First-principles data

Crystal	Space group	Theory	Result
NbCoPt2	Pmmn	DFT-r2SCAN	D(EF) 0.44 per eV per atom
PdBi2O4	P4/ncc	DFT-r2SCAN	ab-plane effective electron mass 0.69 m_e; me* along c 0.67 m_e